* Bi3ScO6 (space group R-3): perturbation theory (r2SCAN) electronic permittivity, as AMSET was given it 5.5
* half-Heusler yttrium platinum antimonide, temperature: 300: PBEsol lattice thermal conductivity along c at 300 K by the Boltzmann equation in PBEsol 5.38 W/(m K)
* PtSeS (space group P3m1, #156): Boltzmann equation in r2SCAN+D4 share of the lattice thermal conductivity that is tunnelling between modes at 300 K by the Boltzmann equation in r2SCAN 0.09 %, mean lattice thermal conductivity at 300 K by the Boltzmann equation in r2SCAN 58.35 W/(m K), mean width of the phonons, as a share of their frequency, in r2SCAN with dispersion forces at 300 K 0.3 %, lattice thermal conductivity in its worst direction at 300 K by the Boltzmann equation in r2SCAN 3.47 W/(m K), ratio of the lattice thermal conductivity in r2SCAN with dispersion forces at 300 K in the best direction to that in the worst 24.7
* SnNi₆Cr (space group P4/mmm, #123): r2SCAN density 9.25 g/cm³, energy above competing phases 30 meV/atom, cohesive energy 4.37 eV/atom, states at Fermi level 0.80 per eV per atom
* TiHg₃S₂F₆ (space group P3̄m1, #164): r2SCAN+U+rVV10, without spin-orbit coupling, over all directions electron effective mass 0.69 electron masses
* Zr₂Se₃S (space group Pm, #6): r2SCAN+rVV10 formation energy -1.62 eV per atom
* Pd₂CoF₉ (space group P321, #150): HSE06 theoretical band gap 0.00 eV
* PtCa₂N₂ (space group I4/mmm, #139): r2SCAN volume 16.1 Å³ per atom
* WMo2O6 (space group P42/mnm): HSE06 formation energy -1.89 eV per atom
* Sc₄C₂S (space group R3̄m, #166): r2SCAN density 3.40 g/cm³, energy above competing phases 9 meV/atom, cohesive energy 6.03 eV/atom, states at Fermi level 0.23 per eV per atom
* ZnSc₂N (space group Cmcm, #63): r2SCAN root-mean-square Fermi velocity 3.26 10⁵ m/s, plasma frequency along a 4.28 eV, plasma frequency along b 1.35 eV, plasma frequency along c 2.18 eV
* Ga₂InTe₃ (space group C2/m, #12): HSE06, with r2SCAN's spin-orbit correction theoretical band gap in the photodiode 1.55 eV
* SnTb₅Te₅ (space group C2/m, #12), (010) facet: r2SCAN+rVV10 surface energy 0.60 J/m²
* beta-magnesium molybdate: r2SCAN with independent particles and HSE06's gap, where absorption reaches 1 per μm (remark: by direct transitions alone, 0.13 eV above the indirect gap) photon energy at which absorption reaches 1 per μm 5.52 eV
* AlCuZr₄ (space group P6̄m2, #187): r2SCAN density 6.32 g/cm³, energy above competing phases 88 meV/atom, cohesive energy 5.22 eV/atom, states at Fermi level 0.80 per eV per atom
* Ga₂BiSe₄ (space group P4/nnc, #126), (100) facet: r2SCAN+rVV10 surface energy 0.36 J/m²